Simulation summary

cadmium hexacyanoosmate(II) (Cd2Os(CN)6) in P-31m, No. 162 / r²SCAN / u_rms of Cd along c at 298 K 0.112 Å / u_rms of Cd perpendicular to c at 298 K 0.101 Å / u_rms of Os along c at 298 K 0.077 Å / u_rms of Os perpendicular to c at 298 K 0.090 Å / u_rms of C along c at 298 K 0.099 Å / u_rms of C perpendicular to c at 298 K 0.107 Å
Y2MgTe4 in C2/m, No. 12 / r2SCAN+rVV10 / root-mean-square displacement of tellurium atoms along a at 298 K 0.100 Å / RMS atomic displacement (Te, b axis, 298 K) 0.100 Å / u_rms of Te along c at 298 K 0.100 Å
MgFe2O5 in Cmcm, No. 63 / r2SCAN+U / root-mean-square displacement of oxygen atoms along a at 298 K 0.101 Å / RMS atomic displacement (O, b axis, 298 K) 0.074 Å / u_rms of O along c at 298 K 0.078 Å
Ba5In4Te4S7 in Imm2 / r2SCAN+rVV10 / root-mean-square displacement of tellurium atoms along a at 298 K 0.104 Å / RMS atomic displacement (Te, b axis, 298 K) 0.120 Å / u_rms of Te along c at 298 K 0.149 Å / root-mean-square displacement of sulfur atoms along a at 298 K 0.122 Å / RMS atomic displacement (S, b axis, 298 K) 0.122 Å / u_rms of S along c at 298 K 0.113 Å
La2CoCrO6 in P21/c, No. 14 / r2SCAN+U / root-mean-square displacement of lanthanum atoms along a at 298 K 0.066 Å / RMS atomic displacement (La, b axis, 298 K) 0.069 Å / u_rms of La along c at 298 K 0.066 Å / root-mean-square displacement of cobalt atoms along a at 298 K 0.051 Å / RMS atomic displacement (Co, b axis, 298 K) 0.051 Å / u_rms of Co along c at 298 K 0.051 Å
ZrIr in Cmcm, No. 63 / r²SCAN / root-mean-square displacement of zirconium atoms along a at 298 K 0.065 Å / RMS atomic displacement (Zr, b axis, 298 K) 0.066 Å / u_rms of Zr along c at 298 K 0.071 Å / root-mean-square displacement of iridium atoms along a at 298 K 0.079 Å / RMS atomic displacement (Ir, b axis, 298 K) 0.067 Å / u_rms of Ir along c at 298 K 0.067 Å
LaAgTe2 in P21/c, No. 14 / r2SCAN+rVV10 / root-mean-square displacement of silver atoms along a at 298 K 0.135 Å / RMS atomic displacement (Ag, b axis, 298 K) 0.140 Å / u_rms of Ag along c at 298 K 0.139 Å / root-mean-square displacement of lanthanum atoms along a at 298 K 0.114 Å / RMS atomic displacement (La, b axis, 298 K) 0.098 Å / u_rms of La along c at 298 K 0.104 Å
HfZr2Pd4Sb4 in I-42m, No. 121 / r²SCAN / u_rms of Sb along c at 298 K 0.076 Å / u_rms of Sb perpendicular to c at 298 K 0.076 Å
orthorhombic YMO in Pnma, No. 62 / r2SCAN+U / root-mean-square displacement of oxygen atoms along a at 298 K 0.078 Å / RMS atomic displacement (O, b axis, 298 K) 0.075 Å / u_rms of O along c at 298 K 0.074 Å
SrCaAl2Si2N6 in P1 / r²SCAN / root-mean-square displacement of strontium atoms along a at 298 K 0.067 Å / RMS atomic displacement (Sr, b axis, 298 K) 0.078 Å / u_rms of Sr along c at 298 K 0.078 Å / root-mean-square displacement of calcium atoms along a at 298 K 0.077 Å / RMS atomic displacement (Ca, b axis, 298 K) 0.086 Å / u_rms of Ca along c at 298 K 0.084 Å
CdIn2SiAs4 in I-42m, No. 121 / r2SCAN+rVV10 / u_rms of As along c at 298 K 0.102 Å / u_rms of As perpendicular to c at 298 K 0.098 Å
SrCo2(AsO4)2 in R-3, No. 148 / r2SCAN+U / u_rms of Sr along c at 298 K 0.119 Å / u_rms of Sr perpendicular to c at 298 K 0.149 Å / u_rms of Co along c at 298 K 0.097 Å / u_rms of Co perpendicular to c at 298 K 0.070 Å / u_rms of As along c at 298 K 0.081 Å / u_rms of As perpendicular to c at 298 K 0.069 Å
IrAl3 in P63/mmc, No. 194 / r²SCAN / u_rms of Ir along c at 298 K 0.059 Å / u_rms of Ir perpendicular to c at 298 K 0.068 Å / u_rms of Al along c at 298 K 0.083 Å / u_rms of Al perpendicular to c at 298 K 0.083 Å
hydrogen iodide (HI) in C2/c, No. 15 / r2SCAN+rVV10 / root-mean-square displacement of hydrogen atoms along a at 298 K 0.277 Å / RMS atomic displacement (H, b axis, 298 K) 0.277 Å / u_rms of H along c at 298 K 0.317 Å / root-mean-square displacement of iodine atoms along a at 298 K 0.203 Å / RMS atomic displacement (I, b axis, 298 K) 0.203 Å / u_rms of I along c at 298 K 0.220 Å
MgMn2F6 in P42/mnm, No. 136 / r2SCAN+U / u_rms of Mg along c at 298 K 0.078 Å / u_rms of Mg perpendicular to c at 298 K 0.088 Å / u_rms of Mn along c at 298 K 0.079 Å / u_rms of Mn perpendicular to c at 298 K 0.094 Å / u_rms of F along c at 298 K 0.097 Å / u_rms of F perpendicular to c at 298 K 0.118 Å
GaCrWO6 in P42nm, No. 102 / r2SCAN+U / u_rms of O along c at 298 K 0.063 Å / u_rms of O perpendicular to c at 298 K 0.070 Å
RbY2CuS4 in Cmcm, No. 63 / r²SCAN / root-mean-square displacement of rubidium atoms along a at 298 K 0.107 Å / RMS atomic displacement (Rb, b axis, 298 K) 0.104 Å / u_rms of Rb along c at 298 K 0.137 Å / root-mean-square displacement of yttrium atoms along a at 298 K 0.080 Å / RMS atomic displacement (Y, b axis, 298 K) 0.089 Å / u_rms of Y along c at 298 K 0.086 Å
Sr6YMn(BO3)6 in P-1, No. 2 / r2SCAN+U / root-mean-square displacement of strontium atoms along a at 298 K 0.085 Å / RMS atomic displacement (Sr, b axis, 298 K) 0.085 Å / u_rms of Sr along c at 298 K 0.087 Å / root-mean-square displacement of yttrium atoms along a at 298 K 0.076 Å / RMS atomic displacement (Y, b axis, 298 K) 0.074 Å / u_rms of Y along c at 298 K 0.074 Å
NaSr3BiO6 in R-3c, No. 167 / r²SCAN / u_rms of O along c at 298 K 0.089 Å / u_rms of O perpendicular to c at 298 K 0.098 Å
YCu2ScTe4 in P2/m / r2SCAN+rVV10 / root-mean-square displacement of yttrium atoms along a at 298 K 0.110 Å / RMS atomic displacement (Y, b axis, 298 K) 0.098 Å / u_rms of Y along c at 298 K 0.102 Å / root-mean-square displacement of copper atoms along a at 298 K 0.130 Å / RMS atomic displacement (Cu, b axis, 298 K) 0.125 Å / u_rms of Cu along c at 298 K 0.126 Å
YCuOTe in P4/nmm, No. 129 / r²SCAN / u_rms of Te along c at 298 K 0.102 Å / u_rms of Te perpendicular to c at 298 K 0.106 Å
Li2CrVO4 in C2/m, No. 12 / r2SCAN+U / root-mean-square displacement of lithium atoms along a at 298 K 0.103 Å / RMS atomic displacement (Li, b axis, 298 K) 0.125 Å / u_rms of Li along c at 298 K 0.121 Å / root-mean-square displacement of chromium atoms along a at 298 K 0.061 Å / RMS atomic displacement (Cr, b axis, 298 K) 0.052 Å / u_rms of Cr along c at 298 K 0.056 Å
Ba4RhO6 in R-3c, No. 167 / r²SCAN / u_rms of Ba along c at 298 K 0.088 Å / u_rms of Ba perpendicular to c at 298 K 0.091 Å / u_rms of Rh along c at 298 K 0.063 Å / u_rms of Rh perpendicular to c at 298 K 0.068 Å / u_rms of O along c at 298 K 0.092 Å / u_rms of O perpendicular to c at 298 K 0.095 Å
RbCu3Se2 in P-3m1, No. 164 / r2SCAN+rVV10 / u_rms of Rb along c at 298 K 0.191 Å / u_rms of Rb perpendicular to c at 298 K 0.165 Å / u_rms of Cu along c at 298 K 0.180 Å / u_rms of Cu perpendicular to c at 298 K 0.152 Å / u_rms of Se along c at 298 K 0.152 Å / u_rms of Se perpendicular to c at 298 K 0.159 Å